ωB97M-V//r²SCAN+rVV10 predicts that the reaction HfCl3* + F* + HCl(g) → HfCl4* + HF(g) at a top Hf atom (originally bonded to 6 F) on amorphous-phase HfF4 (periodic surface cell, 1.39 nm² in area) (remark: not checked against measurements; a state may be metastable; one site of one small amorphous model) has a ligand-uptake reaction energy of 0.78 eV.
r²SCAN+rVV10 predicts that the reaction AlI2* + F* + HI(g) → AlI3* + HF(g) at a top Al atom (originally bonded to 5 F) on α-AlF3(01-12), five-coordinated site (periodic surface cell, 1.92 nm² in area) (remark: not checked against measurements; a state may be metastable) has a ligand-uptake reaction energy of 1.76 eV.
ωB97M-V//r²SCAN+rVV10 gives the reaction Zr* + F* + SiCl4(g) → ZrCl* + SiFCl3(g) at a top Zr atom (originally bonded to 6 F) on β-ZrF4 (-111) surface (periodic surface cell, 1.80 nm² in area) (remark: not checked against measurements) a ligand-uptake reaction energy of -0.23 eV.
HSE06-D3(BJ)//r²SCAN+rVV10 predicts that the reaction Ga* + F* + Ga(NMe2)3(g) → Ga(NMe2)* + GaF(NMe2)2(g) at a top Ga atom (originally bonded to 5 F) on GaF3(01-12) at its fivefold site (2.01 nm² cell) (remark: not checked against measurements; a state may be metastable; a structure isn't fully relaxed; its electronic state is in doubt) has a ligand-uptake reaction energy of 0.85 eV.
r²SCAN+rVV10 predicts that the reaction Zr* + F* + H(Me2amd)(g) → Zr(Me2amd)* + HF(g) (Me2amd = N,N'-dimethylacetamidinate) at a top Zr atom (originally bonded to already come out onto the surface, 6.4 Å from its site, and has 6 F) on fluorinated (-111) surface of monoclinic ZrO2 with 18.0 F atoms per nm² (on a reconstructed surface, cell area 1.33 nm²) (remark: not checked against measurements; includes a rearrangement of the surface; the surface has many rebuilt forms, and lower ones may exist; the surface is metastable, as it has a lower form) has a ligand-uptake reaction energy of -0.20 eV.
HSE06-D3(BJ)//r²SCAN+rVV10 gives the reaction Hf(NMe2)* + F* + Ga(NMe2)3(g) → Hf(NMe2)2* + GaF(NMe2)2(g) at a top Hf atom (originally bonded to already come out onto the surface, 6.3 Å from its site, and has 6 F) on fluorinated monoclinic HfO2(-111), with 18.3 F per nm² (in a rebuilt form of the surface, 1.31 nm² cell) (remark: not checked against measurements; the surface has many rebuilt forms, and lower ones may exist; the surface is metastable, as it has a lower form) a ligand-uptake reaction energy of 0.41 eV.
ωB97M-V//r²SCAN+rVV10 predicts that the reaction Co(CO)* + CO(g) → Co(CO)2* at a top Co atom (originally bonded to 5 Cl) on CoCl2(10-14) facet (periodic surface cell, 1.49 nm² in area) (remark: not checked against measurements; another spin state is close in energy) has a ligand-uptake reaction energy of 1.04 eV.
rev-vdW-DF2//r²SCAN+rVV10 predicts that the reaction Hf(NMe2)* + F* + Ga(NMe2)3(g) → Hf(NMe2)2* + GaF(NMe2)2(g) at a top Hf atom (originally bonded to 5 F and 1 O) on F-covered amorphous HfO2 (6.7 F atoms/nm²) (periodic surface cell, 1.19 nm² in area) (remark: not checked against measurements; one patch of a glass that a learned potential made; the surface is metastable, as it has a lower form) has a ligand-uptake reaction energy of 0.04 eV.
r²SCAN+rVV10 predicts that the reaction Al* + F* + Zn(C2H5)2(g) → Al(C2H5)* + ZnF(C2H5)(g) at a top Al atom (originally bonded to 4 F and 2 O) on amorphous-phase AlOF (on a reconstructed surface, cell area 1.39 nm²) (remark: not checked against measurements; one site of one small amorphous model) has a ligand-uptake reaction energy of 0.89 eV.
r²SCAN+rVV10 predicts that the reaction Zn(dmae)* + Hdmae(g) → Zn(dmae)2* + H* (on O) (dmae = 2-dimethylaminoethoxide) at a top Zn atom (originally bonded to 3 O) on bare wurtzite ZnO(10-10) (1.34 nm² cell) (remark: not checked against measurements; crowded by its periodic images) has a ligand-uptake reaction energy of -2.54 eV.
r²SCAN+rVV10 predicts that the reaction AlCl3(py)* + pyridine(g) → AlCl3(py)2* (py = pyridine) at a top Al atom (originally bonded to 3 O) on bare amorphous Al2O3 (1.11 nm² cell) (remark: not checked against measurements; a state may be metastable; crowded by its periodic images; one patch of a glass that a learned potential made) has a ligand-uptake reaction energy of -0.67 eV.
RPBE//r²SCAN+rVV10 gives the reaction Sn* + Htfac(g) → Sn(tfac)* + H* (on O) (tfac = trifluoroacetylacetonate) at a top Sn atom (originally bonded to 5 O) on uncovered (110) surface of SnO2 in the rutile structure (periodic surface cell, 1.29 nm² in area) (remark: not checked against measurements; sensitive to the slab's thickness) a ligand-uptake reaction energy of -0.94 eV.
r²SCAN+rVV10 predicts that the reaction GaCl3* + CO(g) → GaCl3(CO)* at a top Ga atom (originally bonded to 3 O) on bare (010) face of beta-phase Ga2O3 (periodic surface cell, 1.37 nm² in area) (remark: not checked against measurements; a state may be metastable; the surface is metastable, as it has a lower form) has a ligand-uptake reaction energy of 0.80 eV.
HSE06-D3(BJ)//r²SCAN+rVV10 gives the reaction Hf(py)* + pyridine(g) → Hf(py)2* (py = pyridine) at the added Hf atom (originally bonded to 6 F) on HfF4(100) plus one HfF4 unit (periodic surface cell, 1.52 nm² in area) (remark: not checked against measurements) a ligand-uptake reaction energy of -1.58 eV.
r²SCAN+rVV10 predicts that the reaction Co(CH3COO)* + CH3COOH(g) → Co(CH3COO)2* + 0.5 H2(g) at the added Co atom (originally bonded to 3 Co) on adatom-bearing Co(0001) (periodic surface cell, 1.31 nm² in area) (remark: not checked against measurements) has a ligand-uptake reaction energy of -1.66 eV.
HSE06-D3(BJ)//r²SCAN+rVV10 predicts that the reaction Si* + F* + CF3COOH(g) → Si(CF3COO)* + HF(g) at a top Si atom (originally bonded to 3 O and 1 F) on SiO2(101) (α-cristobalite) with 4.9 F nm⁻² (periodic surface cell, 1.63 nm² in area) (remark: not checked against measurements) has a ligand-uptake reaction energy of 0.50 eV.